GaN(0001), with three F for every four top Ga atoms, recoil ejection of F from the surface, kick along the outward normal to the F atom, which has 2 F-Ga bonds to the surface and lies 0.50 Å below the highest atom, 1.05 nm² cell at 0 K, one trajectory after a recoil of 6.17 eV | r2SCAN molecular dynamics | local moment μ_F (within atomic spheres, t = 6.99 fs): 0.00 μ_B | local moment μ_F (within atomic spheres, t = 14.96 fs): 0.00 μ_B | local moment μ_F (within atomic spheres, t = 22.93 fs): 0.00 μ_B | local moment μ_F (within atomic spheres, t = 34.74 fs): 0.00 μ_B | local moment μ_F (within atomic spheres, t = 49.34 fs): 0.43 μ_B